Simulation summary

Crystal  Space group  Case  Functional  Result
CaO3Pd  P6_322, No. 182  -  HSE06  calculated largest energy gap near the Fermi level 3.416 eV; calculated energy of the lowest unoccupied state relative to the highest occupied state 3.416 eV
(100)-oriented tetragonal Cl3CsSr surface  -  slab thickness = 11.6 Å  PBEsol+D4+SOC  surface energy γ 0.29 J m-2